DFT results

Crystal & System & Theory & Remark & Energy relative to AbbA BccB stacking [meV per unit cell] \\
\hline
parallel-aligned InSe homobilayer halfway along the AbbA BccB to AbbA CaaC switching pathway & strain: -1% biaxial, stacking order: bottom → top, anions: uppercase & HSE06-D3(BJ) on r2SCAN+rVV10 geometries & not checked against measurements; sensitive to the layer spacing, which this method didn't relax & 27.87 \\